Computed values

Sc4MgRu3 in No. 123 by DFT-r2SCAN => unscreened Drude plasma energy 3.80 eV, minimum unscreened plasma energy over polarizations 3.34 eV, energy of the lowest plasmon mode 12.78 eV, −ε1/ε2 at 633 nm 0.05, solar absorptance of an opaque sample 44 %, fraction of daylight transmitted by a 10-nm-thick film 27 %
Sr2RuIrIn4 in No. 38 by DFT-r2SCAN => unscreened Drude plasma energy 3.93 eV, minimum unscreened plasma energy over polarizations 2.22 eV, energy of the lowest plasmon mode 11.88 eV, −ε1/ε2 at 633 nm 0.20, solar absorptance of an opaque sample 42 %, fraction of daylight transmitted by a 10-nm-thick film 33 %
Zr5TaC6 in No. 12 by DFT-r2SCAN => unscreened Drude plasma energy 4.46 eV, minimum unscreened plasma energy over polarizations 4.36 eV, energy of the lowest plasmon mode 16.48 eV, solar absorptance of an opaque sample 55 %, fraction of daylight transmitted by a 10-nm-thick film 33 %, hyperbolic bandwidth 0.00 eV
Zr2SnP in No. 160 by DFT-r2SCAN => unscreened Drude plasma energy 4.22 eV, minimum unscreened plasma energy over polarizations 3.50 eV, energy of the lowest plasmon mode 17.36 eV, solar absorptance of an opaque sample 47 %, fraction of daylight transmitted by a 10-nm-thick film 23 %, hyperbolic bandwidth 0.00 eV
Pd2ZrAl in No. 194 by DFT-r2SCAN => unscreened Drude plasma energy 4.57 eV, minimum unscreened plasma energy over polarizations 3.69 eV, energy of the lowest plasmon mode 13.68 eV, solar absorptance of an opaque sample 48 %, fraction of daylight transmitted by a 10-nm-thick film 27 %, hyperbolic bandwidth 0.00 eV
ZrPdAl2 in No. 63 by DFT-r2SCAN => unscreened Drude plasma energy 3.91 eV, minimum unscreened plasma energy over polarizations 3.54 eV, energy of the lowest plasmon mode 15.78 eV, solar absorptance of an opaque sample 46 %, fraction of daylight transmitted by a 10-nm-thick film 24 %, hyperbolic bandwidth 0.00 eV
HoNi2B2 in C2/c by DFT-r2SCAN => unscreened Drude plasma energy 3.50 eV, minimum unscreened plasma energy over polarizations 2.67 eV, energy of the lowest plasmon mode 17.01 eV, −ε1/ε2 at 633 nm 0.06, solar absorptance of an opaque sample 44 %, fraction of daylight transmitted by a 10-nm-thick film 29 %
FeRuAlSi in No. 216 by DFT-r2SCAN => unscreened Drude plasma energy 4.92 eV, energy of the lowest plasmon mode 23.52 eV, solar absorptance of an opaque sample 48 %, fraction of daylight transmitted by a 10-nm-thick film 28 %, interband ε2 averaged over 800–2500 nm 16